| formula | space group | functional | ρ_calc [g/cc] | mean nearest-neighbor separation [Å] | lattice constant a [Å] | lattice parameter b [Å] | c-axis length [Å] | average distance from the Ga site to its first coordination shell [Å] |
|---|---|---|---|---|---|---|---|---|
| SnGa5Ru6 | Cmmm | r2SCAN | 10.60 | 2.597 | 4.294 | 12.88 | 6.082 | 2.718 |